First-principles data

Formula & Symmetry & Case & Theory & Remark & Result \\
\hline
hexagonal TaNbCP(11$\bar{2}$0) surface & P$\bar{6}$m2 & 6.1 Å thick film & DFT-PBEsol & - & work function Φ 4.65 eV \\
orthorhombic ordered Sn$_{0.25}$Ge$_{0.25}$Si$_{0.5}$O$_2$ & Cmmm & Sb incorporated on the Ge sublattice (Sb$_{Ge}$), substitution level 1/4 & DFT-PBEsol & - & a-axis lattice constant 6.209 angstrom; b 6.352 angstrom; lattice constant c 5.809 angstrom; average nearest-neighbor distance at the 6-coordinate dopant site 2.048 angstrom; change in average atomic volume 2.852 % \\
Ti$_2$GaC MAX phase & - & neutral vacant Ga site (Va$_{Ga}$), 32-atom supercell, referenced to the pure elements & DFT-PBEsol & - & energy of formation 2.87 eV \\
lithium hydroxide (LiOH) & - & neutral vacant O site (Va$_{O}$) in a sheet, 24 atoms per supercell & HSE06@PBE & doubtful & ionization potential (IP) 5.90 eV \\
MoAlB MAB phase & Cmcm & (001) surface, 6.2 Å film & DFT-PBEsol & - & average nearest-neighbour interatomic distance 2.152 angstrom; geometric slab thickness excluding atomic radii 4.856 angstrom; shortest interatomic distance d$_{min}$ 1.757 angstrom \\
rhombohedral SnSb$_2$Te$_4$ & R$\bar{3}$m & 2D slab, 2 ML & rev-vdW-DF2 & - & calculated energy gap 0.35 eV \\
trigonal Ag$_3$ClBr$_2$ & P$\bar{3}$m1 & Zn incorporated on the Ag sublattice (Zn$_{Ag}$) (next to 3 Br and 3 Cl), substitution level 1/12 & revPBE+D3(BJ) & - & calculated width of the largest electronic gap close to E$_F$ 0.521 eV; calculated electronic gap between occupied and empty levels 0.000 eV \\
trigonal PtSeTe & P3m1 & 2D slab, layer number N = 1 & DFT-PBE & doubtful & ionization potential (IP) 5.54 eV \\